Simulation summary

r2SCAN predicts that Pd3MgO6 (Cmmm, No. 65) has an electron band mass of 1.80 m0.
r2SCAN gives MgCN2 (R-3m, No. 166) an electron band mass of 0.95 m0.
r2SCAN gives VBa2N3 (Cmcm, No. 63) an electron band mass of 0.51 m0.
r2SCAN+rVV10 predicts that C15H11I2MnN3 (C2/c) has an electron band mass of 13.00 m0.
r2SCAN predicts that Na2PtB2O6 (R-3, No. 148) has an electron band mass of 2.60 m0.
r2SCAN+rVV10 gives C18H20O8P2Pb (C2, No. 5) an electron band mass of 4.30 m0.
r2SCAN+rVV10 predicts that CsBa2SnS4Cl (I4/mcm) has an electron band mass of 0.70 m0.
r2SCAN predicts that AgCu4P3O12 (C2/c, No. 15) has an electron band mass of 19.00 m0.